crystal & system & theory & Fe 4s contribution to the orbital occupied by the extra electron at the optimized anion geometry [%] & Fe 3d contribution to the orbital occupied by the extra electron at the optimized anion geometry [%] & fraction of the relaxed anion's excess-electron orbital outside the occupied free-atom shells [%] & excess-electron orbital RMS radius (optimised anion) [Å] \\
\hline
gaseous Fe(OH)2 & name: dihydroxoiron & ωB97M-V//ωB97X-D3(BJ) & 55 & 37 & 6 & 1.9 \\